First-principles data

We ran hybrid DFT (HSE06) on TlZnF₃ (#221) and found that its calculated electronic band gap is 5.07 eV.